DFT results

Within PBEsol (partly with r2SCAN force constants) + T-matrix and Boltzmann transport, a Zr-for-In substitution (Zr_In) in GaInZnO4 in No. 160 (ordered model, q = +1, n_def = 1×10²⁰ cm⁻³, T = 300 K, BTE-RTA without phonon-carrier scattering) (remark: the same calculation in r2SCAN missed its lab check on dopants that give free carriers; the defect's scattering is probably a little low; the change in the bonds probably reaches beyond the atoms calculated; the real, disordered material conducts heat much less well) is found to have a phonon mean free path (below which 50% of the heat is carried) of 180 nm.